Calculated properties

- Li2ZnBr2Cl2 (Cmm2): HSE06 computed energy gap 5.4 eV
- β-tungsten carbide, lattice parameters set to TiC values: SCAN computed energy gap 0.0 eV; vs lab value: unstrained WC (cubic, Fm-3m): band gap = 0 eV (a metal, no gap)
- CaBiS2Br (C2/m), (010) in-plane biaxial strain of +2%: HSE06 computed energy gap 2.8 eV
- ZnCd2SeTe2 (P3m1): HSE06@PBE computed energy gap 0.8 eV
- KNaSnF6 (P312), on the lattice of KNaTiF6: DD-PBE0 computed energy gap 12.4 eV
- scheelite-type barium tungstate, (001) in-plane biaxial strain of -2%: SCAN computed energy gap 5.2 eV
- potassium magnesium telluride K2MgTe2 (Ibam): CAM-B3LYP computed energy gap 5.7 eV
- MgIn2Se4 (magnesium indium selenide) (P-42m): r²SCAN computed energy gap 1.6 eV
- potassium sodium lithium telluride K2NaLiTe2 (P-4m2): GW (G0W0@r2SCAN) computed energy gap 3.9 eV
- tantalum vanadium silicide TaVSi4 (Cm), lattice parameters set to TaNbSi4 values: HSE06 computed energy gap 0.0 eV
- intermetallic InAl2 (R-3m): LDA computed energy gap 0.0 eV
- Y2O2Se (yttrium oxyselenide) (P-3m1): TASK computed energy gap 3.5 eV